First-principles data

Task: estimate the optB88-vdW result for S2 Se2 Sn5 Te1 [#160] (remark: doubtful: the gap is so narrow that the bands may be inverted).
Answer: m_e* 0.14 mₑ